Simulation summary

CSe2 (No. 205), at a pressure of 1 GPa; rVV10; enthalpy relative to the R-3c structure: 1.190 meV/atom